Calculated properties

r2SCAN+rVV10 predicts that BaAs2S4 (P21/c) has a compression modulus of 30 GPa.
r2SCAN+U gives NdFeO3 (Pnma) a compression modulus of 184 GPa.
r2SCAN+rVV10 gives RuGd3O7 (Cmcm, #63) a compression modulus of 151 GPa.
r2SCAN+rVV10 predicts that In2Ag2Te3S (C2, #5) has a compression modulus of 45 GPa.
r2SCAN+rVV10 predicts that CuBi3 (R-3m) has a compression modulus of 64 GPa.
r2SCAN gives CaBaSi (Pnma, #62) a compression modulus of 33 GPa.
r2SCAN gives Ru2Lu7Te2 (Imm2, #44) a compression modulus of 73 GPa.
r2SCAN gives Y3PdSi2 (Pnma) a compression modulus of 82 GPa.
r2SCAN+U predicts that Ag2BaO4 (I4_1/a, #88) has a compression modulus of 97 GPa.
r2SCAN+rVV10 predicts that HgGa4As4S (Cm) has a compression modulus of 71 GPa.
r2SCAN gives Pb3CuHf5 (P6_3/mcm, #193) a compression modulus of 117 GPa.
r2SCAN gives W2Ta8Ti (C2/m, #12) a compression modulus of 206 GPa.
r2SCAN+U predicts that double perovskite MoNiBa2O6 has a compression modulus of 144 GPa.
r2SCAN predicts that Sn2Ni21P6 (Fm-3m, #225) has a compression modulus of 204 GPa.
r2SCAN gives face-centered cubic Al a compression modulus of 93 GPa. Experimentally, it has a bulk modulus of 75 GPa (293 K).
r2SCAN gives Hf2N (Pnnm) a compression modulus of 200 GPa.